DFT results

AlRhPt2 (space group P4/mmm) / HSE12 / elastic constant C13 189.7 GPa / elastic constant C33 372.1 GPa / elastic constant C44 151.1 GPa / Poisson's ratio (Hill average) 0.290 / longitudinal speed of sound in a polycrystal 5.258 km/s / transverse speed of sound in a polycrystal 2.858 km/s
BiAgF4 (space group I41/amd) / PBEsol+D3 / elastic constant C13 70.35 GPa / elastic constant C33 143.2 GPa / elastic constant C44 21.92 GPa / Poisson's ratio (Hill average) 0.378 / longitudinal speed of sound in a polycrystal 4.115 km/s / transverse speed of sound in a polycrystal 1.822 km/s
Zn4SSe2Te (space group P3m1) / DFT-PBEsol / elastic constant C13 36.22 GPa / elastic constant C33 122.0 GPa / elastic constant C44 22.62 GPa / Poisson's ratio (Hill average) 0.307 / longitudinal speed of sound in a polycrystal 4.342 km/s / transverse speed of sound in a polycrystal 2.292 km/s
YScCu (space group I4mm) / HSEsol / elastic constant C13 43.70 GPa / elastic constant C33 115.6 GPa / elastic constant C44 36.54 GPa / Poisson's ratio (Hill average) 0.264 / longitudinal speed of sound in a polycrystal 4.836 km/s / transverse speed of sound in a polycrystal 2.738 km/s
CdCaSi2N4 (space group I-4) / DFT-PBEsol / elastic constant C13 141.0 GPa / elastic constant C33 152.3 GPa / elastic constant C44 123.5 GPa / Poisson's ratio (Hill average) 0.301 / longitudinal speed of sound in a polycrystal 7.467 km/s / transverse speed of sound in a polycrystal 3.981 km/s
Sr2NiAl (space group R3m) / DFT-PBEsol / elastic constant C13 12.53 GPa / elastic constant C33 28.86 GPa / elastic constant C44 5.12 GPa / Poisson's ratio (Hill average) 0.391 / longitudinal speed of sound in a polycrystal 3.008 km/s / transverse speed of sound in a polycrystal 1.274 km/s
SrNa2SiO4 (space group I-42m) / DFT-PBEsol / elastic constant C13 56.81 GPa / elastic constant C33 119.1 GPa / elastic constant C44 27.93 GPa / Poisson's ratio (Hill average) 0.357 / longitudinal speed of sound in a polycrystal 5.472 km/s / transverse speed of sound in a polycrystal 2.577 km/s
Cu2ScO4 (space group I41/a) / DFT-PBEsol / elastic constant C13 125.0 GPa / elastic constant C33 376.1 GPa / elastic constant C44 51.60 GPa / largest spin moment on one atom 0.226 μB / Poisson's ratio (Hill average) 0.357 / longitudinal speed of sound in a polycrystal 6.774 km/s
InAu2Ca (space group P4/mmm) / vdW-DF-cx / elastic constant C13 64.88 GPa / elastic constant C33 103.2 GPa / elastic constant C44 35.93 GPa / Poisson's ratio (Hill average) 0.332 / longitudinal speed of sound in a polycrystal 3.278 km/s / transverse speed of sound in a polycrystal 1.645 km/s
SnCdS3 (space group R-3) / DFT (LDA) / elastic constant C13 44.04 GPa / elastic constant C33 93.39 GPa / elastic constant C44 9.57 GPa / Poisson's ratio (Hill average) 0.385
PdNi2Ge (space group P4/mmm) / DFT-PBEsol / elastic constant C13 167.0 GPa / elastic constant C33 283.6 GPa / elastic constant C44 109.9 GPa / Poisson's ratio (Hill average) 0.322 / longitudinal speed of sound in a polycrystal 5.609 km/s / transverse speed of sound in a polycrystal 2.872 km/s
Zn5Mg2Te7 (space group R3m) / DFT-PBEsol / elastic constant C13 27.02 GPa / elastic constant C33 86.97 GPa / elastic constant C44 13.84 GPa / Poisson's ratio (Hill average) 0.321 / longitudinal speed of sound in a polycrystal 3.686 km/s / transverse speed of sound in a polycrystal 1.893 km/s
CsGaSbH (space group P3m1) / DFT-PBEsol / elastic constant C13 14.08 GPa / elastic constant C33 33.42 GPa / elastic constant C44 16.31 GPa / Poisson's ratio (Hill average) 0.245 / longitudinal speed of sound in a polycrystal 3.177 km/s / transverse speed of sound in a polycrystal 1.847 km/s
Ca2HgO3 (space group R-3m) / DFT-PBEsol / elastic constant C13 60.33 GPa / elastic constant C33 245.0 GPa / elastic constant C44 3.86 GPa / Poisson's ratio (Hill average) 0.396
MgIn2GeO6 (space group R3) / DFT-PBEsol / elastic constant C13 83.29 GPa / elastic constant C33 218.9 GPa / elastic constant C44 73.79 GPa / Poisson's ratio (Hill average) 0.280 / longitudinal speed of sound in a polycrystal 6.418 km/s / transverse speed of sound in a polycrystal 3.548 km/s
BiCd2YO6 (space group R3) / DFT-PBEsol / elastic constant C13 99.86 GPa / elastic constant C33 168.0 GPa / elastic constant C44 59.16 GPa / Poisson's ratio (Hill average) 0.327 / longitudinal speed of sound in a polycrystal 5.360 km/s / transverse speed of sound in a polycrystal 2.719 km/s
SrSiTeO6 (space group P-6c2) / DFT-PBEsol / elastic constant C13 51.98 GPa / elastic constant C33 144.3 GPa / elastic constant C44 37.98 GPa / Poisson's ratio (Hill average) 0.291 / longitudinal speed of sound in a polycrystal 6.261 km/s / transverse speed of sound in a polycrystal 3.399 km/s
Mo3Ti (space group P4/mmm) / DFT (r2SCAN) / elastic constant C13 144.7 GPa / elastic constant C33 351.2 GPa / elastic constant C44 74.36 GPa / Poisson's ratio (Hill average) 0.322 / longitudinal speed of sound in a polycrystal 6.221 km/s / transverse speed of sound in a polycrystal 3.186 km/s
AlCo3V2 (space group P4/mmm) / hybrid DFT (HSE06) / elastic constant C13 103.7 GPa / elastic constant C33 253.6 GPa / elastic constant C44 77.70 GPa / largest spin moment on one atom 1.862 μB / Poisson's ratio (Hill average) 0.265 / longitudinal speed of sound in a polycrystal 6.369 km/s
CuYS2 (space group P3m1) / DFT (LDA) / elastic constant C13 58.57 GPa / elastic constant C33 171.4 GPa / elastic constant C44 29.07 GPa / Poisson's ratio (Hill average) 0.310 / longitudinal speed of sound in a polycrystal 5.584 km/s / transverse speed of sound in a polycrystal 2.928 km/s
TiSi3C4 (space group P-4m2) / DFT-PBEsol / elastic constant C13 138.8 GPa / elastic constant C33 343.8 GPa / elastic constant C44 74.70 GPa / Poisson's ratio (Hill average) 0.300 / longitudinal speed of sound in a polycrystal 9.855 km/s / transverse speed of sound in a polycrystal 5.264 km/s
BiNiBaO6 (space group P312) / DFT-PBEsol / elastic constant C13 54.76 GPa / elastic constant C33 97.75 GPa / elastic constant C44 31.22 GPa / largest spin moment on one atom 0.279 μB / Poisson's ratio (Hill average) 0.382 / longitudinal speed of sound in a polycrystal 4.365 km/s
ScCsTe2 (space group P63/mmc) / DFT-PBEsol / elastic constant C13 20.73 GPa / elastic constant C33 64.27 GPa / elastic constant C44 21.37 GPa / Poisson's ratio (Hill average) 0.258 / longitudinal speed of sound in a polycrystal 3.296 km/s / transverse speed of sound in a polycrystal 1.883 km/s
NaCuInGaTe4 (space group I-4) / DFT-PBEsol / elastic constant C13 32.81 GPa / elastic constant C33 44.31 GPa / elastic constant C44 12.46 GPa / Poisson's ratio (Hill average) 0.373 / longitudinal speed of sound in a polycrystal 3.182 km/s / transverse speed of sound in a polycrystal 1.432 km/s